Calculated properties

VMo (space group P4/nmm), (101) surface, 10.9 Å film by PBEsol -> work function Φ 4.22 eV
hexagonal YPt$_{2}$Ge (space group P6$_{3}$/mmc, No. 194), (10$\bar{1}$0) facet, 15.0 Å thick by PBEsol -> work function Φ 3.78 eV